Calculated properties

## cubic LiPa3O8 (space group Pm-3m, cubic)
HSEsol results
net magnetization: 0.00 μB per atom

## triclinic Sc4Hf3O12 (space group P-1, triclinic)
r²SCAN results
E_form: -3.73 eV atom⁻¹